Calculated properties

r2SCAN meta-GGA predicts that Na2NpPuN4 (P2/m) has a shortest Np–N distance of 2.13 Å, a shortest Pu–N distance of 2.32 Å and a shortest Na–N distance of 2.60 Å.

r2SCAN+U gives LiZnNiF6 (P42nm) a shortest Ni–F distance of 1.80 Å, a shortest Li–F distance of 1.94 Å and a shortest Zn–F distance of 1.95 Å.

r2SCAN meta-GGA gives Y4NiRu3 (I4/mmm) a shortest Y–Ru distance of 2.93 Å and a shortest Y–Ni distance of 2.94 Å.

r2SCAN meta-GGA predicts that NiPd3P2 (Ibam) has a shortest Ni–P distance of 2.26 Å and a shortest Pd–P distance of 2.29 Å.

r2SCAN meta-GGA predicts that Pd5AlTe (P4/mmm) has a shortest Pd–Te distance of 2.70 Å, a shortest Pd–Al distance of 2.71 Å and a Pd–Pd nearest-neighbor distance of 2.71 Å.

r2SCAN+rVV10 gives Rb6SnCl8 (R-3) a shortest Sn–Cl distance of 2.85 Å and a shortest Rb–Cl distance of 3.26 Å.

r2SCAN meta-GGA predicts that Ti4C (R-3m) has a shortest Ti–C distance of 2.10 Å and a Ti–Ti nearest-neighbor distance of 2.84 Å.

r2SCAN meta-GGA predicts that Zr3AgO (Pm-3m) has a shortest Zr–O distance of 2.22 Å and a shortest Zr–Ag distance of 3.15 Å.